Calculated properties

Q: What does a mean-field microkinetic model on optB88-vdW//rev-vdW-DF2 (worse than guessing on published processes) give for thermal ALD of NiSi on Ni/Si-terminated NiSi(010) (axes b < a < c) from NiCp2, then SiH3Cl (doses: 10 Pa for 2 s then 100 Pa for 10 s, with 5 s purges) (remark: this model missed its lab check; growth from the precursor alone may be false; the model has no sink for the precursor's carbon, so any that stays limits growth; some by-products' volatility is assumed; self-limited growth, off the film's composition, with solid SiC favoured; not yet steady)?
A: The net Ni growth per cycle at 200 °C is 0.54 atoms/nm² and the net Si growth per cycle at 200 °C is 1.1 atoms/nm².

Task: estimate the result of a mean-field microkinetic model on r2SCAN+rVV10//rev-vdW-DF2 (worse than guessing on published processes) for thermal Ni ALD on Ni(111) with Cp2Ni dosed first, O3 second and H2 third (doses: 10 Pa for 2 s then 100 Pa for 10 s then 100 Pa for 10 s, with 5 s purges) (remark: this model missed its lab check; the model has no sink for the precursor's carbon, so any that stays limits growth; self-limited growth, with solid C favoured).
Answer: net Ni growth per cycle at 200 °C 0.81 atoms/nm²